Computed values

crystal & space group & method & result \\
\hline
Ca2Ag2Au3 & C2/m & DFT (r2SCAN) & orbital-resolved DOS at EF for Ca 3d (eV⁻¹ per Ca atom) 0.28; orbital-resolved DOS at EF for Ag 4d (eV⁻¹ per Ag atom) 0.029; orbital-resolved DOS at EF for Au 5d (eV⁻¹ per Au atom) 0.047 \\
Mg14ZnSi & Amm2 & DFT (r2SCAN) & orbital-resolved DOS at EF for Zn 3d (eV⁻¹ per Zn atom) 0.008; orbital-resolved DOS at EF for Si 3p (eV⁻¹ per Si atom) 0.69 \\
YbNiGa4 & Cmcm & DFT (r2SCAN) & orbital-resolved DOS at EF for Yb 5d (eV⁻¹ per Yb atom) 0.25; orbital-resolved DOS at EF for Yb 4f (eV⁻¹ per Yb atom) 0.72; orbital-resolved DOS at EF for Ni 3d (eV⁻¹ per Ni atom) 0.27; orbital-resolved DOS at EF for Ga 4s (eV⁻¹ per Ga atom) 0.048; orbital-resolved DOS at EF for Ga 4p (eV⁻¹ per Ga atom) 0.18 \\
TiNb4Mo & P-3m1 & DFT (r2SCAN) & orbital-resolved DOS at EF for Ti 3d (eV⁻¹ per Ti atom) 1.52; orbital-resolved DOS at EF for Nb 4d (eV⁻¹ per Nb atom) 1.06; orbital-resolved DOS at EF for Mo 4d (eV⁻¹ per Mo atom) 0.91 \\
CaYAg6 & C2/m & DFT (r2SCAN) & orbital-resolved DOS at EF for Ca 3d (eV⁻¹ per Ca atom) 0.48; orbital-resolved DOS at EF for Y 4d (eV⁻¹ per Y atom) 1.01; orbital-resolved DOS at EF for Ag 4d (eV⁻¹ per Ag atom) 0.037 \\
Ca3GaO & Pm-3m & DFT (r2SCAN) & orbital-resolved DOS at EF for Ca 3d (eV⁻¹ per Ca atom) 0.24; orbital-resolved DOS at EF for Ga 4s (eV⁻¹ per Ga atom) 0.007; orbital-resolved DOS at EF for Ga 4p (eV⁻¹ per Ga atom) 0.74; orbital-resolved DOS at EF for O 2p (eV⁻¹ per O atom) 0.006 \\
PaPt2Al & P63/mmc & DFT (r2SCAN) & orbital-resolved DOS at EF for Pa 6d (eV⁻¹ per Pa atom) 0.47; orbital-resolved DOS at EF for Pa 5f (eV⁻¹ per Pa atom) 1.43; orbital-resolved DOS at EF for Pt 5d (eV⁻¹ per Pt atom) 0.12; orbital-resolved DOS at EF for Al 3p (eV⁻¹ per Al atom) 0.31 \\
Fe2Rh3Pt2 & Cmmm & DFT (r2SCAN) & orbital-resolved DOS at EF for Fe 3d (eV⁻¹ per Fe atom) 0.81; orbital-resolved DOS at EF for Rh 4d (eV⁻¹ per Rh atom) 1.13; orbital-resolved DOS at EF for Pt 5d (eV⁻¹ per Pt atom) 0.41 \\
Mo3NiPtN & P2_13 & DFT (r2SCAN) & orbital-resolved DOS at EF for Mo 4d (eV⁻¹ per Mo atom) 0.32; orbital-resolved DOS at EF for Ni 3d (eV⁻¹ per Ni atom) 0.34; orbital-resolved DOS at EF for Pt 5d (eV⁻¹ per Pt atom) 0.18; orbital-resolved DOS at EF for N 2p (eV⁻¹ per N atom) 0.070 \\
Ca2YPt & P4mm & DFT (r2SCAN) & orbital-resolved DOS at EF for Ca 3d (eV⁻¹ per Ca atom) 0.45; orbital-resolved DOS at EF for Y 4d (eV⁻¹ per Y atom) 0.74; orbital-resolved DOS at EF for Pt 5d (eV⁻¹ per Pt atom) 0.15 \\
Hf2Ta3Ge4 & P2_1/c & DFT (r2SCAN) & orbital-resolved DOS at EF for Hf 5d (eV⁻¹ per Hf atom) 0.43; orbital-resolved DOS at EF for Ta 5d (eV⁻¹ per Ta atom) 0.50; orbital-resolved DOS at EF for Ge 4s (eV⁻¹ per Ge atom) 0.008; orbital-resolved DOS at EF for Ge 4p (eV⁻¹ per Ge atom) 0.090 \\
Sr2Pd4In3Sn & P-4m2 & DFT (r2SCAN) & orbital-resolved DOS at EF for Sr 4d (eV⁻¹ per Sr atom) 0.41; orbital-resolved DOS at EF for Pd 4d (eV⁻¹ per Pd atom) 0.20; orbital-resolved DOS at EF for In 5s (eV⁻¹ per In atom) 0.082; orbital-resolved DOS at EF for In 5p (eV⁻¹ per In atom) 0.52; orbital-resolved DOS at EF for Sn 5s (eV⁻¹ per Sn atom) 0.039; orbital-resolved DOS at EF for Sn 5p (eV⁻¹ per Sn atom) 0.58 \\
Y2Al & P6_3/mmc & DFT (r2SCAN) & orbital-resolved DOS at EF for Y 4d (eV⁻¹ per Y atom) 1.33; orbital-resolved DOS at EF for Al 3p (eV⁻¹ per Al atom) 0.30 \\
HfRhAl & P-62m & DFT (r2SCAN) & orbital-resolved DOS at EF for Hf 5d (eV⁻¹ per Hf atom) 0.54; orbital-resolved DOS at EF for Rh 4d (eV⁻¹ per Rh atom) 0.40; orbital-resolved DOS at EF for Al 3p (eV⁻¹ per Al atom) 0.47 \\
Pd2AuSn2 & P-3m1 & DFT (r2SCAN) & orbital-resolved DOS at EF for Pd 4d (eV⁻¹ per Pd atom) 0.17; orbital-resolved DOS at EF for Au 5d (eV⁻¹ per Au atom) 0.072; orbital-resolved DOS at EF for Sn 5s (eV⁻¹ per Sn atom) 0.057; orbital-resolved DOS at EF for Sn 5p (eV⁻¹ per Sn atom) 0.30 \\
Ti4CuAu3 & P4mm & DFT (r2SCAN) & orbital-resolved DOS at EF for Ti 3d (eV⁻¹ per Ti atom) 0.66; orbital-resolved DOS at EF for Cu 3d (eV⁻¹ per Cu atom) 0.061; orbital-resolved DOS at EF for Au 5d (eV⁻¹ per Au atom) 0.049 \\